| Compound | Symmetry | Theory | Density [g/cm3] | E_hull (compound itself excluded from the hull) [meV atom⁻¹] | Atomisation energy per atom [eV/atom] | DOS at E_F [per eV per atom] |
|---|---|---|---|---|---|---|
| tetragonal LiMn5O8 | I-4m2 | r²SCAN | 4.65 | 32 | 4.97 | 0.32 |